First-principles data

According to MACE-MPA-0 (machine-learned potential), HfZrGe2O8 [I-4, #82] (+1% biaxial strain parallel to (100)) has a volume of 10.8 Å³ per atom. At the DFT (PBE) level, Ba2TiSnO6 [P4/mmm] shows a lattice constant a of 5.803 Å, a lattice constant c of 4.126 Å, a density of 6.421 g/cm³, a mean distance to the nearest neighbour of 2.197 Å, a shortest distance from Sn to its first shell of neighbours of 2.063 Å and a longest distance from Sn to its first shell of neighbours of 2.108 Å. At the DFT-LDA level, ordered Sc0.25Al0.75N [Pm-3m, #221] shows a computed band gap of 1.93 eV. At the DFT (PBE) level, YScIn2N4 [Cm, #8] (+1.5% [001]/[010] shear strain) shows an electron effective mass of 0.15 electron masses. At the r2SCAN+rVV10 level, ordered Hf0.5Zr0.5Se2 [C2/m, #12] (+1.5% biaxial strain parallel to (100)) shows a volume of 26.0 Å³ per atom. According to PBE+U, Co2VO3F3 [Pmn2_1, #31] has a formation energy of -2.23 eV per atom. According to DFT (PBEsol), Ge3Si3N8 [C2] (-2% biaxial strain in the (100) plane) has a mean in-plane stress, positive in tension of -5.710 GPa. At the DFT (PBE) level, Al3Te4 [Fd-3m, #227] shows a formation energy of -0.32 eV per atom. At the DFT (PBEsol) level, ordered W0.5Mo0.5N [Pmm2, #25] shows a longest distance from W to its first shell of neighbours of 2.174 Å. At the DFT (PBE) level, ordered In0.8Al0.2P [R3m, #160] (+1.2% biaxial strain parallel to (10-10)) shows an electron effective mass of 0.06 electron masses. At the DFT (PBE) level, ordered CdS0.5Te0.5 [P3m1, #156] (P3m1 chemical order, 38% hetero-pairs) (remark: doubtful: it includes the strain energy of another functional's geometry) shows a formation energy of -0.49 eV per atom. According to DFT (PBE), Sc2YAl3O9 [Cmmm, #65] (under 4 GPa pressure) has a computed band gap of 1.64 eV. According to DFT (PBEsol), a sheet of TiTaS2Te2 has a lattice constant a of 3.446 Å, a lattice constant b of 6.041 Å, a mean distance to the nearest neighbour of 2.537 Å, a height between the outermost atoms of 3.788 Å, a shortest distance from Ta to its first shell of neighbours of 2.450 Å and a longest distance from Ta to its first shell of neighbours of 2.450 Å. According to PBE+U, Li2ZnVF7 [Imma, #74] has a largest spin moment on one atom of 1.900 μB. At the HSE03 level, TiSiC2 [P6_3mc, #186] shows a computed smallest direct gap of 1.572 eV. According to PET-OMat-S (machine-learned potential), AgNiAsI [R3m, #160] has an elastic constant C44 of 7.38 GPa, a Poisson's ratio (Hill average) of 0.390, a longitudinal speed of sound in a polycrystal of 3.277 km/s, a transverse speed of sound in a polycrystal of 1.393 km/s and an elastic Debye temperature of 166.5 K. According to DFT-LDA, Ti7V [P-6m2, #187] (+2% biaxial strain parallel to (0001)) has a density of states within about 0.2 eV of the Fermi level of 1.390 states/eV per atom. According to LAK, LaBiAl2O6 [I-42m, #121] (-1.5% strain applied along the [001] axis) has an electron effective mass of 0.32 electron masses. At the DFT (PBE) level, CoPd4Ga2 [Pnma, #62] shows a formation energy of -0.39 eV per atom. At the MACE-MPA-0 (machine-learned potential) level, SnSi2O6 [C222, #21] (under 2.5 GPa pressure) shows a volume of 16.0 Å³ per atom. According to DFT (PBE), CsRbZrCl6 [F-43m, #216] (-0.8% strain applied along the [110] axis) has a density of 2.920 g/cm³, a mean distance to the nearest neighbour of 2.759 Å, a shortest distance from Cs to its first shell of neighbours of 3.723 Å, a longest distance from Cs to its first shell of neighbours of 3.758 Å and a mean transverse strain of 0.230 %. At the DFT-LDA level, Sr2AsF [P4/mmm, #123] shows a bulk modulus of 53 GPa. At the DFT (PBE) level, C15b Laves phase MgCu4Sn (under 16 GPa pressure) (remark: doubtful) shows a density of states within about 0.2 eV of the Fermi level of 0.138 states/eV per atom. At the SevenNet-l3i5 (machine-learned potential) level, PtNi3 [R-3m, #166] shows a volume of 12.6 Å³ per atom. At the GFN1-xTB (tight binding) level, Sn6O [P-31m] (remark: doubtful: it relaxed to a cell whose proportions differ from the given one's by over 8%) shows an elastic constant C44 of 25.26 GPa, a Poisson's ratio (Hill average) of 0.431, a longitudinal speed of sound in a polycrystal of 4.807 km/s, a transverse speed of sound in a polycrystal of 1.668 km/s and an elastic Debye temperature of 215.2 K. At the PBEsol+U level, CoNiF4 [Cmmm] shows a largest spin moment on one atom of 2.800 μB. According to DFT (PBEsol), Sc5Ga2N7 [C2/m, #12] has a density of 5.113 g/cm³, a mean distance to the nearest neighbour of 2.181 Å, a lattice constant a of 13.69 Å, a lattice constant b of 3.125 Å, a lattice constant c of 7.585 Å and a β of the conventional cell of 112.3 °. At the DFT (PBE) level, LaMnFeGe2 [I-4m2] shows a largest spin moment on one atom of 2.858 μB. At the DFT (PBE) level, InSc3O6 [R3] (+2% biaxial strain in the (0001) plane, other dimensions held) shows an energy relative to the unstrained cell of 11.99 meV/atom and a mean in-plane stress, positive in tension of 7.899 GPa. According to DFT (PBEsol), MgZnSc4Se8 [F-43m, #216] (-1% biaxial strain parallel to (001)) has a density of 4.526 g/cm³, a mean distance to the nearest neighbour of 2.540 Å, a shortest distance from Zn to its first shell of neighbours of 2.461 Å, a longest distance from Zn to its first shell of neighbours of 2.461 Å and a strain normal to the (001) plane of 1.275 %. According to DFT (PBEsol), a sheet of TiZrNTe2 (remark: doubtful) has a work function of 4.45 eV. At the rev-vdW-DF2 level, Sn2Cd2SeTe3 [Pmm2] shows a volume of 28.9 Å³ per atom.